Simulation summary

Q: What does optB88-vdW give for Ca<sub>3</sub>La<sub>3</sub>Sn<sub>2</sub> (No. 47) (-4.5% biaxial strain in the (001) plane, other dimensions held)?
A: The DOS near E<sub>F</sub> (about ±0.2 eV) is 0.923 states/eV per atom, the total energy per atom referenced to zero strain is 41.18 meV atom⁻¹ and the mean in-plane stress σ<sub>∥</sub> (positive = tensile) is -4.954 GPa.